Calculated properties

* diamond cubic Si (space group No. 227), complex of a substitutional Zn atom and a substitutional Zn atom, total spin moment of 1 μB in the -1 charge state and 0 μB in the -2 charge state: r²SCAN (remark: depends on the cell's size) configuration coordinate displacement ΔQ for the -1/-2 transition 0.56 amu^½ Å, ΔR_max between charge states -1 and -2 0.04 Å